| Compound | Symmetry | Method | Remark | Largest atomic moment [μB] | Magnetisation [T] | Lead of parallel spins over the best other order [meV per magnetic atom] |
|---|---|---|---|---|---|---|
| Ba4CoNbO8 | Cmmm, No. 65 | r2SCAN+U | - | 2.96 | 0.00 | -16 |
| CaF5Mn | C2/c, No. 15 | r²SCAN | - | 3.20 | 0.00 | -28 |
| KFeCl4 | I-4 | r2SCAN+U | the magnetic order is undecided | 3.90 | 0.33 | 0.0 |
| Co2Mg2NiO5 | P-1, No. 2 | r2SCAN+U | - | 2.62 | 0.74 | -33 |